First-principles data

compound  symmetry  system  method  remark  result
extra Cu atom in organosilicate glass (SiCOH), CH2 bridge fraction 25%  -  ground-state site in each structural model, averaged over models  r²SCAN  not checked against measurements; the glass is a bond-switching model; an electronic state is unsure; inside a band  ε(2+/+) − E_v -0.71 eV
cubic Dy2O3  -  B-for-O substitution  G0W0@r2SCAN + r2SCAN relaxation energies  the host's gap may be too narrow; the carriers probably lie mostly on the host's atoms; not converged with the cell's size; not checked against measurements; 4f levels left out  ε(3+/2+) − E_v 3.74 eV
interstitial N inside the layer in free-standing monolayer 2H-MoS2  -  -  HSE06  the same atoms are lower as another defect; such values missed their lab check  ε(+/0) − E_v 0.15 eV; E_c − ε(+/0) 2.07 eV; position of the +1/0 defect transition level relative to E_vac -6.23 eV; ε(0/−) − E_v 1.71 eV; E_c − ε(0/−) 0.52 eV; position of the 0/-1 defect transition level relative to E_vac -4.67 eV
zinc-blende AlAs  F-43m  Zn-for-Al substitution  r2SCAN with HSE06 band edges + a polaron self-interaction correction  may be too deep; this method missed its lab check  ε(0/−) − E_v 0.36 eV; E_c − ε(0/−) 1.73 eV
4H-SiC  P63mc  Hf on C's site, on the 2b site with 4 Si neighbours at a mean 1.88 Å  DD-RSH-CAM  spin-orbit coupling matters here, and is left out; less sure for a partly filled d or f shell  ε(0/−) − E_v 3.05 eV; E_c − ε(0/−) 0.29 eV
wurtzite AlN  -  Bi-for-Al substitution  DD-RSH-CAM  spin-orbit coupling matters here, and is left out; a charge may not be stable  ε(0/−) − E_v 5.38 eV; E_c − ε(0/−) 1.02 eV; ε(−/2−) − E_v 5.54 eV; E_c − ε(−/2−) 0.86 eV; ε(2−/3−) − E_v 6.25 eV; E_c − ε(2−/3−) 0.15 eV
B-Ta2O5  C2/c  Br-for-O substitution, site 4e (2 × Ta, mean bond length 1.91 Å)  G0W0@r2SCAN + r2SCAN relaxation energies  the host's gap is unsure; not converged with the cell's size; not checked against measurements  ε(3+/+) − E_v 0.76 eV
an adatom of Sn on free-standing monolayer SnS (puckered)  -  -  r2SCAN+rVV10 + SOC  such values missed their lab check  ε(2+/+) − E_v 0.54 eV; E_c − ε(2+/+) 1.25 eV; position of the +2/+1 defect transition level relative to E_vac -4.42 eV; ε(+/0) − E_v 0.84 eV; E_c − ε(+/0) 0.94 eV; position of the +1/0 defect transition level relative to E_vac -4.12 eV